RuIr3O8 (Immm) | r²SCAN | mean distance from Ir to its 6 nearest neighbours: 1.980 Å